Computed values

1. amorphous SiO2 with 4.1 OH/nm², band of the bend of OH bonded to Si (mixed with the motion of the slab's own bonds; the 3rd highest in wavenumber of 3 such; one mode per cell) at the reacting site before the step O-H* + SiMe2(NMe2)2 → O-SiMe(NMe2)2* + CH4, 1.5 nm² cell: PBEsol (remark: such values missed their lab check in r2SCAN+rVV10; one small patch, and a learned potential made the glass; less sure, as it couples to atoms that were held) harmonic normal-mode frequency 814 cm^-1